compound & space group & system & method & volume per atom [Å^3/atom] \\
\hline
Pb6SnS7 & R-3 & -3% uniaxial strain along [11-20] & PET-OMAD-S (machine-learned potential) & 25 \\
ZrHfRu$_{4}$Si$_{4}$ & P4/mmm & - & r²SCAN & 15 \\